| Crystal | Case | Method | Remark | Result |
|---|---|---|---|---|
| wurtzite ZnO with Ce replacing Zn at the 180° domain wall on (21-30) | kinked IDB*, kink spacing 2½ cells, migrating by kink motion, charge state +2, one defect per 89 Å² of wall | PBEsol on r2SCAN+rVV10 geometries | not checked against measurements; one structure has almost no gap; uncorrected for its images' field, which can attract the wall | barrier for the wall to step through the defect (easier direction) 0.075 eV; barrier for the wall to step through the defect (harder direction) 0.076 eV; highest overall climb for the wall to pass the defect (easier direction) 0.753 eV; highest overall climb for the wall to pass the defect (harder direction) 0.757 eV |
| F on the O site at the 180° ferroelectric domain wall on the (100) plane in tetragonal BaTiO3 | pseudomorphic to SrTiO3, q = +1, defect coordinates (0.5, 0.5, 0) referred to the non-polar parent structure, defect coverage of one per 65 Å² of wall, planar wall displacement | r2SCAN on r2SCAN+rVV10 geometries | not checked against measurements; the defect partly reverses its neighbours; uncorrected for its images' field, which can attract the wall | barrier for the wall to step through the defect (easier direction) 0.165 eV; barrier for the wall to step through the defect (harder direction) 0.165 eV; highest overall climb for the wall to pass the defect (easier direction) 0.368 eV; highest overall climb for the wall to pass the defect (harder direction) 0.368 eV |
| F in place of O at the 180° domain wall on (010) in polar orthorhombic (Pca21) Hf0.5Zr0.5O2 | with the tetragonal pattern kept and the polar layers in register, cations ordered in planes that alternate along c, charge +1, defect at (0.25, 0.75, 0.25) of the non-polar parent's cell, 3-fold O site, one defect per 53 Å² of wall, wall moving with oxygen staying in its cation tetrahedron | LDA on r2SCAN+rVV10 geometries | not checked against measurements; uncorrected for its images' field, which can attract the wall; may be far too low, as this method favours a form midway through the step | barrier for the wall to step through the defect (easier direction) 0.128 eV; barrier for the wall to step through the defect (harder direction) 0.162 eV |